compound & case & method & remark & energy relative to the bulk rutile (P42/mnm) phase and free O2 at 0 K [meV per cation] \\
\hline
free-standing (100)-cut membrane of rutile-structured TiO₂ (P42/mnm) comprising 6 cationic layers & oxygen added in peroxide form, 2 O per side in a 54 Å² (2×2) cell & r²SCAN on r²SCAN+rVV10 geometries & not checked against measurements; these methods wrongly put other TiO2 phases below rutile & 330.9 \\